Simulation summary

r2SCAN molecular dynamics run on clean (0001) surface of cobalt, recoil ejection of Co from the surface, surface-normal outward recoil of the topmost Co (9 Co-Co bonds to the surface), lateral cell 0.63 nm², 0 K (remark: not checked against measurements) finished: estimated asymptotic outward kinetic energy of Co for an initial recoil energy of 6.708 eV = 0.30 eV, estimated asymptotic outward kinetic energy of Co for an initial recoil energy of 8.647 eV = 2.33 eV